Within HSE06 + SOC, tetragonal Al2BiAs (space group I-42d) is found to have a ni(600 K) of 4e+14 cm^-3 and a ni(900 K) of 3.9e+16 cm^-3.